DFT results

## AgP₂Ta (R3̄m)
vdW-DF-C09 results
formation energy per atom: -0.17 eV/atom

## SnGe3 (C2/m)
WC results
remark: doubtful: it includes the strain energy of another functional's geometry
formation energy per atom: 0.04 eV/atom

## NbSe₈Ta₂W (P2/m)
DFT (r2SCAN) results
remark: doubtful: it includes the strain energy of another functional's geometry
formation energy per atom: -0.60 eV/atom

## Co₆LaSn₄Y (P6/mmm)
DFT (r2SCAN) results
remark: doubtful: it includes the strain energy of another functional's geometry
formation energy per atom: -0.02 eV/atom